| Compound | Space group | System | Theory | Remark | Result |
|---|---|---|---|---|---|
| In$_{2}$O$_{3}$ in the amorphous phase | - | H atom (of a hydroxyl; nearest O at 0.992 and 1.74 Å; its O has In at 2.15 Å (which has 6 O), In at 2.25 Å (6 O), In at 2.27 Å (6 O)) at interstitial H (charge +1; as a hydroxyl; nearest metals In at 2.6 Å, In at 2.6 Å, In at 2.6 Å, In at 2.7 Å and In at 2.8 Å) | HSE06 on r²SCAN geometries | such values missed their lab check, which had only other elements; a learned potential made the glass | ²H QCC (C_Q) 0.212 MHz; quadrupolar asymmetry 0.04 |
| freestanding TiO$_{2}$ thin film with (001) surfaces and 6 cation layers derived from the orthorhombic α-PbO$_{2}$-type structure (Pbcn) | - | indices based on a 4.5 × 5.5 × 4.9 Å unit cell, 2×1 supercell, coverage of 5 H$_{2}$O per 50 Å² on each side | r²SCAN+rVV10 | not checked against measurements | ⟨d$_{bond}$⟩ in cation layer 1 from the surface (both faces averaged) 1.937 Å; ⟨d$_{bond}$⟩ in cation layer 2 from the surface (both faces averaged) 1.940 Å; ⟨d$_{bond}$⟩ in cation layer 3 from the surface (both faces averaged) 1.941 Å |
| CO$_{2}$ on an initially clean (110) surface of GaAs | - | molecular adsorption, coverage 0.74 nm⁻² | RPBE-D3//r²SCAN+rVV10 | the same calculation in r2SCAN+rVV10 missed its lab check | adsorption energy (negative if bound) -0.21 eV |
| Si | - | Zn–Cr defect pair ($\mathrm{Zn_{Si}}$–$\mathrm{Cr_{i}}$), charge -1, spin 5/2, about C3v symmetry, nucleus: Si with 4 Si at 2.36 Å, 4.59 Å from the atom with the most spin, mean of 3 alike | HSE | - | net spin within the atom's Voronoi cell 0.009 electrons; PAW-sphere s spin population of the atom 0.002 electrons; p-orbital spin population in the atom's PAW sphere 0.001 electrons; d contribution to the site's PAW-sphere spin magnetisation 0.001 electrons |
| rhombohedral LaAlO$_{3}$ | R-3c | Mg–vacancy defect pair ($\mathrm{Mg_{Al}}$–$\mathrm{v_{O}}$), minimum-energy configuration at every charge state | HSE | rough, as the host's stress is far from linear; not checked against measurements | dε(+1/0)/dP, referenced to the VBM -1 meV/GPa; pressure coefficient of E$_{C}$ − ε(+1/0) -8 meV/GPa |
| ScAl | Pm-3m | Au diffusion via vacancies, Sc sublattice, paired with V_Sc, rich limits at the elemental references or the onset of spontaneous vacancy formation, other compounds not considered | optB86b-vdW on r²SCAN geometries | the same calculation in r2SCAN missed its lab check; the whole cell distorts, so it may depend on the cell's size; an upper bound; diffusion in real samples may be far faster | Sc-rich activation energy for diffusion via equilibrium vacancies 2.21 eV; Al-rich activation energy for diffusion via equilibrium vacancies 1.26 eV |
| alpha-Al$_{2}$O$_{3}$ | R-3c | Cl–Zr defect pair ($\mathrm{Cl_{O}}$–$\mathrm{Zr_{Al}}$), charge 0, spin 1, about C1 symmetry, nucleus: O with 3 Al at 1.82 to 1.95 Å and 1 Zr at 2.31 Å, 2.31 Å from the atom with the most spin | HSE | the ground state is unsure; the sign means little, as η is near 1 | ¹⁷O quadrupole coupling constant 2.76 MHz; η$_{EFG}$ 0.91 |
| alpha-cristobalite SiO$_{2}$ (101) surface carrying 4.9 × 10¹⁴ single silanols/cm² | - | loss peak (mostly the O-H stretch of weakly hydrogen-bonded OH bonded to Si; the lower in wavenumber of 2 such) in the infrared difference spectrum (after less before, reacting groups only, field normal to the surface, 20 cm-1 line width) of the step O-H* + SiMe2(NMe2)2 → O-SiMe2(NMe2)* + HNMe2, 1.6 nm² surface cell | r²SCAN+rVV10 | not checked against measurements; the product may have lower forms | IR band strength lost per cell, taken as that of one line with the same peak amplitude 30 km/mol |